Compound  Case  Method  Remark  Core-level O 1s binding-energy shift (relative to O bonded to C and Si in gaseous Si(OEt)4, after adding the adsorbate-free surface's work function) [eV]
bare Mo(110) slab  O atom (bonded to C and Si, and to Mo of the surface; one of 2 alike) of intact adsorbed Si(OEt)4, adsorbate coverage of 0.89 per nm²  PBEsol ΔSCF on r2SCAN+rVV10 geometries  not checked against measurements; partly dissociated, with a bond stretched by over 18%  -0.84